Crystal  Space group  Case  Functional  Result
orthorhombic TaPt  #63  -  DFT (LDA)  DOS within ~0.2 eV of E$_F$ 0.916 states/eV per atom; Fermi-surface average of v$_F$ 3.175 10⁵ m/s
orthorhombic Au$_2$AgSn$_3$In$_2$  #21  same cell size and shape as Au$_2$Ni$_3$AgIn$_2$  DFT (PBEsol)  DOS within ~0.2 eV of E$_F$ 0.329 states/eV per atom
rock-salt ZrN  Fm-3m  +2.25% shear strain between [001] and [110]  WC  DOS within ~0.2 eV of E$_F$ 0.333 states/eV per atom; Fermi-surface average of v$_F$ 10.04 10⁵ m/s
tetragonal CdAg  #129  same cell size and shape as AuAg  WC  DOS within ~0.2 eV of E$_F$ 0.266 states/eV per atom; Fermi-surface average of v$_F$ 11.96 10⁵ m/s
trigonal In$_3$Bi$_2$  #164  -  HSE03  DOS within ~0.2 eV of E$_F$ 0.349 states/eV per atom
tetragonal ZrMg$_2$Ga  #139  -  DFT (PBEsol)  DOS within ~0.2 eV of E$_F$ 0.994 states/eV per atom; Fermi-surface average of v$_F$ 3.201 10⁵ m/s; c$_{11}$ 89.32 GPa; c$_{12}$ 98.37 GPa; c$_{13}$ 39.53 GPa; c$_{33}$ 94.05 GPa
Mo2TiS5Se  Cm  -  DFT (r2SCAN)  DOS within ~0.2 eV of E$_F$ 0.271 states/eV per atom
rhombohedral Mo$_2$Ru$_4$RhAl  #166  -  hybrid DFT (HSE06)  DOS within ~0.2 eV of E$_F$ 0.244 states/eV per atom